Simulation summary

Li2GeMoO6 in R-3, #148 (shear strain of +4.5% between the [11-20] and [1-100] directions) was studied in MS2, where its computed minimum vertical band gap equals 2.642 eV. Within DFT-PBE, Ti2HfSr3O9 in P4/mmm, #123 (shear strain of +4.5% between the [100] and [001] directions) (remark: doubtful: the cell may not be fully relaxed) is found to have a strain energy per atom of 7.828 meV per atom. Within DFT-PBE, V2TiHfO8 in C222, #21 is found to have a net magnetization of 0.17 μB per atom. Li2AgBi in F-43m (+0.5% uniaxial strain along [001]) was studied in DFT-r2SCAN, where its density ρ equals 7.043 g/cm^3, its mean nearest-neighbour distance equals 2.937 Å, its minimum first-shell distance around Ag equals 2.937 Å, its longest Ag bond length in the first coordination shell equals 2.937 Å and its mean strain normal to the load axis equals -0.230 %.